Simulation summary

- interstitial H near the interface of Al2O3 on In0.5Ga0.5As(110), 0.2 Å into the amorphous Al2O3 from interface 2, the lower (110) face of In0.5Ga0.5As against Al2O3, bonded to 1 As at charge +1, bonded to 1 Al + 1 Ga at charge -1: DFT-HSE06 (remark: one site in one model; one charge is only metastable; includes a wider rearrangement of the stack; this method missed its lab check) Fermi level position above the In0.5Ga0.5As VBM where the stable charge state changes between +1 and -1 0.58 eV, E_CBM(In0.5Ga0.5As) − ε(+1/-1) -0.06 eV, +1/-1 trap level above the valence band edge of amorphous Al2O3 3.87 eV, trap level (+1/-1) below EC of a-Al2O3 1.57 eV